Simulation summary

formula & space group & system & functional & remark & result \\
\hline
an isolated pair of neutral Ga and Nb atoms & - & lowest electronic state found, head-on collision, by centre-of-mass energy & scalar-relativistic MP2 & not checked against measurements & r$_{min}$ at 30 eV 1.353 Å; r$_{min}$ at 100 eV 1.076 Å; r$_{min}$ at 300 eV 0.832 Å; r$_{min}$ at 1000 eV 0.612 Å \\
adsorbate-free Mo(110) & - & surface Mo atom (bonded to 10 Mo, and to Hf of the adsorbate; level with the adsorbate-free surface's top heavy atom) beside the adsorbed product of the step Hf(NMe2)4 → Hf(NMe2)3* + NMe2*, at a coverage of 0.89/nm² & r2SCAN ΔSCF on r2SCAN+rVV10 geometries & its lab check passed, but had no case like this; the product may have lower forms & Fermi-referenced Mo 3d5/2 XPS binding energy calibrated to a single measured peak 227.52 eV; ΔBE(Mo 3d5/2) vs. the substrate peak -0.38 eV; initial-state term of ΔE$_{B}$(Mo 3d5/2) relative to the substrate line -0.36 eV; ΔBE_final(Mo 3d5/2) vs. substrate peak -0.02 eV \\
alpha-alumina & - & Cu-for-Al substitution, charge +1, spin 1/2, about C1 symmetry, nucleus: O with 3 Al at 1.88 to 1.98 Å and 1 Cu at 1.99 Å, 1.99 Å from the atom with the most spin & PBEsol on HSE06 geometries & - & ¹⁷O isotropic hyperfine coupling constant -32.2 MHz; oxygen-17 anisotropic hyperfine constant b, defined by A∥ = a + 2b -27.7 MHz; ¹⁷O NQCC -3.99 MHz; net spin within the atom's Voronoi cell 0.165 electrons \\
Ru_2 on clean ZrN(100) & - & lowest-lying isomer found, unreacted with the support & RPBE & the same calculation in r2SCAN+rVV10 missed its lab check & E$_{b}$ = [n E$_{adatom}$/slab − E$_{cluster}$/slab − (n − 1) E$_{slab}$]/n 0.26 eV; binding energy of one atom to the rest of the adsorbed cluster, relative to an isolated adatom (positive if bound) 0.53 eV; energy per atom above the bulk-metal reference 1.73 eV; energy released per atom on forming the adsorbed cluster from free gas-phase atoms (positive if exothermic) 4.24 eV \\
hafnium oxide & - & oxygen recoil atom, monoclinic baddeleyite structure, axes a < b < c, β = 99°, bonded to 4 Hf, 192-atom cell at 0 K, kicked about 3° off the line of one of its bonds, towards that neighbour, 3° from pointing at a bonded neighbour, 53° from the c axis, on a line that passes 0.1 Å from the Hf atom 2.1 Å ahead & r2SCAN molecular dynamics & this method missed its lab check in oxides; the pseudopotentials are a few % off in the closest collision; from the kinematics of one head-on collision with a free atom & threshold H ion energy for any lasting displacement damage 153 eV; threshold He ion energy for any lasting displacement damage 53.4 eV; threshold B ion energy for any lasting displacement damage 35.5 eV; threshold F ion energy for any lasting displacement damage 34.5 eV; threshold Ar ion energy for any lasting displacement damage 41.9 eV; threshold As ion energy for any lasting displacement damage 59.0 eV \\
diamond cubic Si & Fd-3m & Se on Si's site, charge +1, 1 unpaired electron, no free-carrier scattering, 1e20 defects/cm³ & r2SCAN + T-matrix and Boltzmann transport & this method missed its lab check on dopants that give free carriers; leaves out scattering by the defect's spin or reorientation & thermal conductivity (lattice part, 200 K) 103 W m-1 K-1; thermal conductivity (lattice part, 400 K) 56.9 W m-1 K-1; thermal conductivity (lattice part, 600 K) 40.3 W m-1 K-1 \\
an isolated pair of neutral Nb and Ta atoms & - & lowest electronic state found, the interaction energy over the bare nuclei's repulsion & scalar-relativistic r2SCAN & not checked against measurements; lacks spin-orbit coupling, which matters here & screening function Φ(R = 1.8 Å) -6.18e-05; screening function Φ(R = 2 Å) -0.000171 \\
amorphous SiO$_{2}$ surface with an OH density of 4.1 nm⁻² & - & reaction O-[C4H12NSi]* + MoCp2H2 → O-MoH(C5H5)2* + [C4H12NSi]H (MoCp2H2 = bis(cyclopentadienyl)dihydridomolybdenum) at a full inhibitor layer of bis(dimethylamino)dimethylsilane (bound by SiMe2(NMe2)2 + H* → SiC4H12N* + C2H7N; 2.1 per nm²), less one molecule per cell,, at a gas pressure of 10 Pa, in a 1.45 nm² simulation cell & transition-state theory on ωB97M-V//r2SCAN+rVV10 & not checked against measurements; an unconfirmed saddle; one patch of a glass that a learned potential made; the reference layer relaxed to a lower form; the slab has a lower form; with estimated vibrations & base-10 logarithm of the per-site net rate in s⁻¹ at 150 °C, assuming no competing reactions -27.8; base-10 logarithm of the per-site net rate in s⁻¹ at 250 °C, assuming no competing reactions -22.5; base-10 logarithm of the per-site net rate in s⁻¹ at 350 °C, assuming no competing reactions -19.0 \\